Simulation summary

Crystal & Case & Functional & Remark & Weight of the assigned motion in the band [%] \\
\hline
hydroxylated α-Al₂O₃(0001) (15.3 bridging OH/nm²) & band of the rock of CH3 bonded to N (the 3rd highest in wavenumber of 3 such; 2 modes per cell) at the reacting site before the step O-H* + O-SiMe2(NMe2)* → (O)2SiMe2* + HNMe2 (earlier: SiMe2(NMe2)2 binds at O-H and loses NMe2 as HNMe2), cell area 1.4 nm² & r²SCAN+rVV10 & - & 76 \\
(101)-oriented alpha-cristobalite SiO₂ with 4.9 Q3 Si-OH surface sites per nm² & band of the rock of CH3 bonded to N (mixed with the antisymmetric deformation of CH3 bonded to N; Si-N stretch of N bonded to two C and Si; the highest in wavenumber of 4 such; one mode per cell) at the reacting site after the step Hf-O-H* + SiH(NMe2)3 → Hf-O-SiH(NMe2)2* + HNMe2 (earlier: HfCl4 binds at O-H and loses Cl as HCl, then H2O replaces the grafted group's Cl with OH, releasing HCl (three times)), cell area 1.6 nm² & r²SCAN+rVV10 & the product may have lower forms & 45 \\
clean Mo(110) surface & band of the up-and-down vibration of H bonded to three Mo (mixed with the in-plane vibration of H bonded to three Mo; one mode per cell) at the reacting site before the step Me* + H* → CH4 (earlier: CH4 dissociates at a bond to H), cell area 1.1 nm² & r²SCAN+rVV10 & - & 67 \\
O/Ru(0001) at θ = 1/4 ML, hcp hollow sites, (2×2) & band of the antisymmetric deformation of CH3 bonded to C (mixed with the umbrella of CH3 bonded to C; the lower in wavenumber of 2 such; one mode per cell) at the reacting site after the step ZnEt2 → ZnEt* + Et*, cell area 1.0 nm² & r²SCAN+rVV10 & the product may have lower forms & 47 \\
a-InGaZnO₄ (6.9 OH/nm²) & band of the skeletal bend at N bonded to two C and Si (mixed with the skeletal bend at Si bonded to two C, N and O; one mode per cell) at the reacting site before the step O-H* + O-SiMe2(NMe2)* → (O)2SiMe2* + HNMe2 (earlier: SiMe2(NMe2)2 binds at O-H and loses NMe2 as HNMe2), cell area 1.2 nm² & r²SCAN+rVV10 & one small patch, and a learned potential made the glass & 31 \\
HfO₂(1̄11) (monoclinic, hydroxylated, terminal OH 2.3/nm², bridging OH 2.3/nm²) & band of the antisymmetric Hf-O stretch of O bonded to C and two Hf (mixed with the symmetric Hf-O stretch of OH bonded to two Hf; one mode per cell) at the reacting site after the step O-H* + Hf(OMe)4 → O-Hf(OMe)3* + MeOH, cell area 1.3 nm² & r²SCAN+rVV10 & the product may have lower forms; less sure, as it couples to atoms that were held & 40 \\
Ir(111) surface with a (2×2) overlayer of O in fcc hollows at 0.25 ML coverage & band of the bend of CH bonded to two C and Ru (mixed with the C-C stretch of CH bonded to two C and Ru; the 2nd highest in wavenumber of 6 such; one mode per cell) at the reacting site after the step Ru(EtCp)2 → C14H17Ru* + H* (Ru(EtCp)2 dissociates at a C-H bond of an ethyl's CH3), cell area 1.0 nm² & r²SCAN+rVV10 & the product may have lower forms & 48 \\
clean Al(111) surface & band of the scissor of CH2 bonded to C and Ru (mixed with the C-C stretch of CH2 bonded to C and Ru; 2 modes per cell) at the reacting site after the step Ru(dmbd)(CO)3 → Ru(dmbd)(CO)2* + CO* (dmbd = 2,3-dimethylbutadiene), cell area 1.1 nm² & r²SCAN+rVV10 & the product may have lower forms & 61 \\
β-Si3N4(0001) with 6.0 NH2 and 6.0 NH per nm² & band of the rock of NH2 bonded to Si (the 2nd highest in wavenumber of 3 such; one mode per cell) at the reacting site after the step N-H* + Hf(NEtMe)4 → N-Hf(NEtMe)3* + HNEtMe, 1.5 nm² cell & r²SCAN+rVV10 & the product may have lower forms & 74 \\
Si(100)-(2×1), with one NH2 and one H on each dimer, and every NH2 on the same side of the row & band of the bend of SiH bonded to three Si (mixed with the wag of NH2 bonded to Si; 2 modes per cell) at the reacting site after the step N-H* + SiMe3(NMe2) → N-SiMe3* + HNMe2, 1.2 nm² cell & r²SCAN+rVV10 & the product may have lower forms & 78 \\
amorphous Si2N2O with 1.7 NH2, 3.4 OH and 3.4 NH per nm² & band of the bend of NH bonded to two Si (mixed with the antisymmetric Si-N stretch of NH bonded to two Si; 4 modes per cell), 1.2 nm² cell & r²SCAN+rVV10 & one small patch, and a learned potential made the glass & 79 \\